First-principles data

When TiW (Cmmm) is calculated with GGA-PBEsol, the N(E) within ~0.2 eV of E$_{F}$ is 1.409 states/eV per atom and the Fermi velocity averaged over the Fermi surface is 3.999 10⁵ m/s.
When an ultrathin sheet of lead telluride is calculated with GGA-PBEsol, the mean nearest-neighbour (NN) spacing is 2.988 Å, the z$_{max}$ − z$_{min}$ of the atomic positions is 3.317 Å, the length of lattice vector a is 4.551 Å and the average Te-site bond length (5 nearest neighbors) is 3.186 Å.
We ran BLYP on Mo$_{2}$SeTe$_{3}$ (P3m1) (+2% uniaxial strain along [11-20]) and found that its calculated E$_{g}$ (direct) is 0.827 eV.
We ran GGA-PBEsol on ScIn2AlO6 (R3) (-1% uniaxial strain along [0001]) (remark: doubtful) and found that its directionally averaged hole effective mass (harmonic mean) is 2.945 mₑ.